{"formula": "Co3Cu3S8", "sg": "R-3m", "xc": "phonons alone in r2SCAN, at 300 K", "mean free path of electrons at 300 K in r2SCAN [nm]": 3.3}
{"formula": "HfGeTe", "sg": "P4/nmm", "xc": "phonons alone in r2SCAN, at 300 K", "mean free path of electrons at 300 K in r2SCAN [nm]": 17.9}
{"formula": "Ag3HfPd2", "sg": "P4/nmm", "xc": "phonons alone in r2SCAN, at 300 K", "mean free path of electrons at 300 K in r2SCAN [nm]": 13.4}
{"formula": "B4C3ScZr4", "sg": "P-3m1", "xc": "phonons alone in r2SCAN, at 300 K", "mean free path of electrons at 300 K in r2SCAN [nm]": 14.7}
{"formula": "inverse perovskite InNNd3", "xc": "phonons alone in r2SCAN, at 300 K", "mean free path of electrons at 300 K in r2SCAN [nm]": 8.5}
{"formula": "HfN2Zr", "sg": "R-3m", "xc": "phonons alone in r2SCAN, at 300 K", "mean free path of electrons at 300 K in r2SCAN [nm]": 4.3}
{"formula": "zirconium(III) nitride", "sg": "P6_3/mmc", "xc": "phonons alone in r2SCAN, at 300 K", "mean free path of electrons at 300 K in r2SCAN [nm]": 17.4}
{"formula": "Al3Au2Pr", "sg": "P6/mmm", "xc": "phonons alone in r2SCAN, at 300 K", "mean free path of electrons at 300 K in r2SCAN [nm]": 12.8}
{"formula": "Al2LiNi", "sg": "Fm-3m", "xc": "phonons alone in r2SCAN, at 300 K", "mean free path of electrons at 300 K in r2SCAN [nm]": 21.8}
{"formula": "HfN2Sc", "sg": "P4/mmm", "xc": "phonons alone in r2SCAN, at 300 K", "mean free path of electrons at 300 K in r2SCAN [nm]": 11.0}
{"formula": "Be4Ge4Hf3Lu", "sg": "P-6m2", "xc": "phonons alone in r2SCAN, at 300 K", "mean free path of electrons at 300 K in r2SCAN [nm]": 13.6}
{"formula": "BeCZr", "sg": "P6_3/mmc", "xc": "phonons alone in r2SCAN, at 300 K", "mean free path of electrons at 300 K in r2SCAN [nm]": 31.6}
{"formula": "B5NiV3", "sg": "Cmcm", "xc": "phonons alone in r2SCAN, at 300 K", "mean free path of electrons at 300 K in r2SCAN [nm]": 5.0}
{"formula": "C3Cd4Ti5", "sg": "R-3m", "xc": "phonons alone in r2SCAN, at 300 K", "mean free path of electrons at 300 K in r2SCAN [nm]": 10.3}
{"formula": "PtZn4", "sg": "I4/m", "xc": "phonons alone in r2SCAN, at 300 K", "mean free path of electrons at 300 K in r2SCAN [nm]": 12.3}
{"formula": "BSi2Ti6", "sg": "P-62m", "xc": "phonons alone in r2SCAN, at 300 K", "mean free path of electrons at 300 K in r2SCAN [nm]": 6.6}
{"formula": "Rb3Zn4As4I", "sg": "P4/mmm", "xc": "phonons alone in r2SCAN, at 300 K", "mean free path of electrons at 300 K in r2SCAN [nm]": 8.7}
{"formula": "Tl3GeO6", "sg": "Cmc21", "xc": "phonons alone in r2SCAN, at 300 K", "mean free path of electrons at 300 K in r2SCAN [nm]": 6.3}
{"formula": "B8HgTi5", "sg": "R-3m", "xc": "phonons alone in r2SCAN, at 300 K", "mean free path of electrons at 300 K in r2SCAN [nm]": 12.8}
{"formula": "AgZn3", "sg": "P-6m2", "xc": "phonons alone in r2SCAN, at 300 K", "mean free path of electrons at 300 K in r2SCAN [nm]": 16.6}
{"formula": "LiMgPt", "sg": "Cmcm", "xc": "phonons alone in r2SCAN, at 300 K", "mean free path of electrons at 300 K in r2SCAN [nm]": 13.9}
{"formula": "Be2C3Hf2", "sg": "R-3m", "xc": "phonons alone in r2SCAN, at 300 K", "mean free path of electrons at 300 K in r2SCAN [nm]": 23.6}
{"formula": "lanthanum nickel dicarbide", "sg": "Amm2", "xc": "phonons alone in r2SCAN, at 300 K", "mean free path of electrons at 300 K in r2SCAN [nm]": 2.4}
{"formula": "COZr2", "sg": "C2/c", "xc": "phonons alone in r2SCAN, at 300 K", "mean free path of electrons at 300 K in r2SCAN [nm]": 6.0}
{"formula": "BiIr6Sn5", "sg": "P-62m", "xc": "phonons alone in r2SCAN, at 300 K", "mean free path of electrons at 300 K in r2SCAN [nm]": 11.0}
{"formula": "LiErHg2", "sg": "Fm-3m", "xc": "phonons alone in r2SCAN, at 300 K", "mean free path of electrons at 300 K in r2SCAN [nm]": 5.3}
{"formula": "BHf2Te", "sg": "P6_3/mmc", "xc": "phonons alone in r2SCAN, at 300 K", "mean free path of electrons at 300 K in r2SCAN [nm]": 5.6}
{"formula": "Ge4Te5", "sg": "P-3m1", "xc": "phonons alone in r2SCAN, at 300 K", "mean free path of electrons at 300 K in r2SCAN [nm]": 7.2}
{"formula": "YRh3Ga2", "sg": "Imma", "xc": "phonons alone in r2SCAN, at 300 K", "mean free path of electrons at 300 K in r2SCAN [nm]": 6.3}
{"formula": "D1a Ni4W", "xc": "phonons alone in r2SCAN, at 300 K", "mean free path of electrons at 300 K in r2SCAN [nm]": 5.2}
{"formula": "Ga2InNi3", "sg": "P-6m2", "xc": "phonons alone in r2SCAN, at 300 K", "mean free path of electrons at 300 K in r2SCAN [nm]": 18.3}
{"formula": "K8LiTe", "sg": "P3m1", "xc": "phonons alone in r2SCAN, at 300 K", "mean free path of electrons at 300 K in r2SCAN [nm]": 39.2}